Computed values

We ran rev-vdW-DF2 on Mo(NH)I4 adsorbed on the Mo/N-terminated (001) surface of β-Mo2N (remark: a pose with a barely broken bond is lower; close to its periodic image, so may depend on the cell's size; some starts fell apart, so it may be short-lived) and found that its N-H bond length of the adsorbed species is 1.03 angstrom.